## monoclinic AlH6IO4 in #15, Hg_{Al} center, 1 in every 4 substituted
DFT (r2SCAN) results
net spin magnetisation per cell: 1 Bohr magnetons
largest on-site spin moment: 0.200 Bohr magnetons